DFT results

[transition-state theory on rev-vdW-DF2//r2SCAN+rVV10] amorphous SiO2 with 4.1 OH per nm², tricarbonyl(trimethylenemethane)ruthenium adsorbed on a full inhibitor layer of CF3COOH (bound by CF3COOH + OH* → C2O2F3* + H2O; 3.4 per nm²), less one molecule per cell,, 1.45 nm² cell, gas at 10 Pa (remark: not checked against measurements; one patch of a glass that a learned potential made; the slab has a lower form; with estimated vibrations): log10 of the fractional coverage of physisorbed or chemisorbed intact molecules in equilibrium with the gas at 250 °C, not counting reactions = -9.3
[transition-state theory on rev-vdW-DF2//r2SCAN+rVV10] amorphous Al2O3 with 7.2 OH per nm², Mo(CO)6 adsorbed on a full inhibitor layer of (dimethylamino)dimethyl(octyl)silane (bound by SiMe2(nOct)(NMe2) + H* → SiC10H23* + C2H7N; 2.7 per nm²), less one molecule per cell,, 1.11 nm² cell, gas at 10 Pa (remark: not checked against measurements; one patch of a glass that a learned potential made; the slab has a lower form; with estimated vibrations): log10 of the fractional coverage of physisorbed or chemisorbed intact molecules in equilibrium with the gas at 250 °C, not counting reactions = -8.5
[transition-state theory on optB88-vdW//r2SCAN+rVV10] a-HfO2 (6.7 OH/nm²), tetrakis(tert-butoxo)hafnium adsorbed on a full inhibitor layer of bis(dimethylamino)dimethylsilane (bound by SiMe2(NMe2)2 + H* → SiC4H12N* + C2H7N; 1.7 per nm²), less one molecule per cell,, 10 Pa gas pressure, 1.19 nm² cell (remark: not checked against measurements; crowded by its periodic images; one patch of a glass that a learned potential made; with estimated vibrations): log10 of the fractional coverage of physisorbed or chemisorbed intact molecules in equilibrium with the gas at 250 °C, not counting reactions = -0.4
[transition-state theory on r2SCAN+rVV10] amorphous Si3N4 with 4.3 NH2 and 4.3 NH per nm², Mo(CO)6 adsorbed on a full inhibitor layer of benzotriazole (bound by benzotriazole + NH2* → C6H4N3* + NH3; 3.4 per nm²), less one molecule per cell,, 1.16 nm² cell, gas at 10 Pa (remark: not checked against measurements; one patch of a glass that a learned potential made; the slab has a lower form; with estimated vibrations): log10 of the fractional coverage of physisorbed or chemisorbed intact molecules in equilibrium with the gas at 250 °C, not counting reactions = -6.7